Calculated properties

Q: What does r²SCAN give for a lithium–magnesium defect pair (Li_Al–Mg_Al) in wurtzite AlN (most favourable atomic arrangement for each defect charge) (remark: the spin is unsure; not checked against measurements)?
A: The relaxation volume (charge 0) is 8.8 Å³, the slope of the formation energy with tensile biaxial strain in the (001) plane (charge 0) is -238 meV/%, the slope of the formation energy with tensile strain under uniaxial stress along [100] (charge 0, minimum over orientations) is -86 meV/% and the slope of the formation energy with tensile strain under uniaxial stress along [100] (charge 0, maximum over orientations) is -82 meV/%.

Q: What does ωB97X-D3(BJ) give for gaseous La(SiMe3)Cl2 (name: dichloro(trimethylsilyl)lanthanum)?
A: The zero-point energy is 3.074 eV.